## GeSe, 2D form, uniaxially strained by +1.5% along a shortest lattice vector
DFT-LDA results
E_vac − E_VBM: 4.53 eV

## PbPTe3, sheet
GGA-PBEsol results
E_vac − E_VBM: 5.08 eV

## tin oxide (SnO), 2D form, uniaxially strained in-plane by +0.75%, normal to a shortest lattice vector
DFT-LDA results
E_vac − E_VBM: 5.59 eV

## hafnium selenide (HfSe2), 2D form
DFT-LDA results
E_vac − E_VBM: 5.58 eV